First-principles data

Calculations on As2 Ge1 Te4 (R$\bar{3}$m, #166) with rVV10 yield a softest optical mode frequency at q = 0 (negative if unstable) of -70.08 cm⁻¹.
With DFT-PBEsol, we obtain for perovskite YRuO$_3$ ((010) plane strained biaxially by +1.6%) a softest optical mode frequency at q = 0 (negative if unstable) of 87.90 cm⁻¹.
With DFT-r2SCAN, we obtain for Al1 As3 Ga3 N1 (Pm, #6) ((001) plane strained biaxially by +0.5%) a softest optical mode frequency at q = 0 (negative if unstable) of 58.95 cm⁻¹.
With DFT-PBEsol, we obtain for GeSe2O6 (P21/c) (+1% biaxial strain in the (100) plane, other dimensions held) a softest optical mode frequency at q = 0 (negative if unstable) of 74.66 cm⁻¹, a mean high-frequency relative permittivity of 3.619 and a long-wavelength index of refraction (isotropic average) of 1.902.
With DFT-r2SCAN, we obtain for silicon disulfide (Pna2$_1$, #33) (+1.5% equibiaxial strain in (001), other strain components zero) a softest optical mode frequency at q = 0 (negative if unstable) of 91.47 cm⁻¹.
With MACE-MPA-0 (machine-learned potential), we obtain for Ca1 O8 P2 Si1 (C2/m, #12) a softest optical mode frequency at q = 0 (negative if unstable) of -46.53 cm⁻¹.
With DFT-HSE06, we obtain for Mn1 Pd5 (Cmmm, #65) a softest optical mode frequency at q = 0 (negative if unstable) of 119.7 cm⁻¹.
With DFT-PBEsol, we obtain for ordered InAs$_{0.8}$Sb$_{0.2}$ (I$\bar{4}$m2, #119) (+0.8% strain applied along the [001] axis) a softest optical mode frequency at q = 0 (negative if unstable) of 34.79 cm⁻¹.
Calculations on 3R-tungsten disulphide (R3m, #160) (under +4.5% shear between [11$\bar{2}$0] and [0001]) with GFN1-xTB (tight binding) (remark: doubtful: it relaxed to a cell whose proportions differ from the given one's by over 8%) yield a softest optical mode frequency at q = 0 (negative if unstable) of 308.9 cm⁻¹.
With r²SCAN+D3(BJ), we obtain for Bi2 Br1 I1 Se2 (Pm, #6) (+2.4% strain applied along the [001] axis) a softest optical mode frequency at q = 0 (negative if unstable) of 37.58 cm⁻¹.
Calculations on BiSF (P63mc) with DFT-PBEsol yield a softest optical mode frequency at q = 0 (negative if unstable) of 30.13 cm⁻¹, a mean high-frequency relative permittivity of 7.470, a long-wavelength index of refraction (isotropic average) of 2.733 and a birefringence (n$_e$ − n$_o$) of 0.010.
With DFT-PBEsol, we obtain for zinc orthotitanate (Fd$\bar{3}$m, #227) a softest optical mode frequency at q = 0 (negative if unstable) of 104.9 cm⁻¹, a mean κ$_{lat}$ (T = 300 K) of 9.028 W/m·K and a κ$_l$,avg (300 K, no isotope scattering) of 9.135 W/m·K.
With DFT-r2SCAN, we obtain for As5 B2 Ga3 (R3m, #160) a softest optical mode frequency at q = 0 (negative if unstable) of 51.82 cm⁻¹, a mean κ$_{lat}$ (T = 300 K) of 26.09 W/m·K, a κ$_L$ perpendicular to c at 300 K of 29.75 W/m·K and a κ$_l$,avg (300 K, no isotope scattering) of 26.77 W/m·K.
Calculations on 4H-tin(IV) sulfide with rVV10 yield a softest optical mode frequency at q = 0 (negative if unstable) of 28.46 cm⁻¹.
Calculations on Br1 Cl2 Tl1 (Cm, #8) with rVV10 yield a softest optical mode frequency at q = 0 (negative if unstable) of 33.66 cm⁻¹.
Calculations on FeAuF6 (R-3) (-1.6% biaxial strain in the (10-10) plane) with DFT-PBEsol yield a softest optical mode frequency at q = 0 (negative if unstable) of 76.78 cm⁻¹.